Computed values

- cluster of 5 platinum atoms on the ruthenium (0001) surface with a quarter monolayer of oxygen ordered (2×2) in hcp hollow sites, lowest total energy among the structures sampled, no cluster-surface reaction: r2SCAN+rVV10 (remark: this method missed its lab check; a larger cell may hold a lower, longer shape; rests on an intact structure that is metastable against reacting with the surface; the slab's magnetism may be an artefact) binding energy per atom against isolated adatoms (positive if bound) 0.40 eV, energy to detach one atom as an isolated adatom 0.53 eV, energy per atom relative to the bulk metal 0.81 eV, binding energy per atom against free atoms (positive if bound) 5.30 eV, energy to split into adsorbed clusters of 3 and 2 atoms 0.78 eV
- a 2-atom Au cluster on monolayer 1T-HfS2, lowest form found, unreacted with the surface: HSE06+D3(BJ)//r2SCAN+rVV10 (remark: the same calculation in r2SCAN+rVV10 missed its lab check; rests on an intact structure that is metastable against reacting with the surface; the program warned about an electronic state) binding energy per atom against isolated adatoms (positive if bound) 0.77 eV, energy to detach one atom as an isolated adatom 1.55 eV
- Al ad-cluster of 6 atoms on Mo(110), lowest total energy among the structures sampled, no cluster-surface reaction: RPBE (remark: the same calculation in r2SCAN+rVV10 missed its lab check) binding energy per atom against isolated adatoms (positive if bound) 0.30 eV, energy to detach one atom as an isolated adatom 0.37 eV, energy per atom relative to the bulk metal -0.68 eV, binding energy per atom against free atoms (positive if bound) 3.84 eV, energy to split into adsorbed clusters of 4 and 2 atoms 0.36 eV, energy to split into adsorbed clusters of 3 and 3 atoms 0.51 eV
- rhodium cluster (n = 4) on a bare monoclinic-phase HfO2(-111) substrate, lowest total energy among the structures sampled, no cluster-surface reaction: r2SCAN+rVV10 (remark: this method missed its lab check; rests on an intact structure that is metastable against reacting with the surface) binding energy per atom against isolated adatoms (positive if bound) 1.04 eV, energy to detach one atom as an isolated adatom 1.65 eV